Q: What does r²SCAN+rVV10 give for neutral V_{Cu} in tetragonal Cu1 La1 Sb2 (space group P4/nmm) (Cu-rich regime)?
A: The formation energy is 0.34 eV.

Task: estimate the r²SCAN+rVV10 result for neutral V_{As} in monoclinic As1 S2 Sb2 (space group C2/m) (As-rich regime).
Answer: formation energy 1.68 eV

Q: What does DFT (r2SCAN) give for neutral V_{Ru} in cubic Ga3 Ru1 Y1 (space group Pm-3m) (Ru-rich regime)?
A: The formation energy is 2.25 eV.

Task: estimate the DFT (r2SCAN) result for a neutral Te vacancy in Zr3Te (space group I-4) (Te-rich).
Answer: formation energy 4.10 eV

Q: What does DFT (r2SCAN) give for neutral V_{O} in trigonal Ba1 Mg1 O8 Si2 Sr2 (space group P-3m1) (Wyckoff 2d, x = 1/3, y = 2/3, z = 1.0, oxygen-rich growth)?
A: The formation energy is 5.94 eV.

Q: What does DFT (r2SCAN) give for neutral V_{Fe} in tetragonal Fe8 Mn1 (space group I4/mmm) (Wyckoff position 8h (0.33, 0.33, 0), in the Fe-rich limit)?
A: The formation energy is 1.73 eV.

Task: estimate the r²SCAN+rVV10 result for a neutral S vacancy in orthorhombic PdS2 (space group Pbca) (S-rich).
Answer: formation energy 2.08 eV

Q: What does DFT (r2SCAN) give for neutral V_{Sr} in hexagonal Al2 Pt3 Sr1 (space group P6/mmm) (Sr-rich regime)?
A: The formation energy is 3.10 eV.